DFT results

KZn(CO3)F [P-6c2] by r2SCAN meta-GGA (remark: signs depend on the cell's orientation) -> second-order nonlinear coefficient d22 0.99 pm/V
C4H6AgN3 [I-42d] by r2SCAN meta-GGA (remark: signs depend on the cell's orientation) -> second-order nonlinear coefficient d14 -0.47 pm/V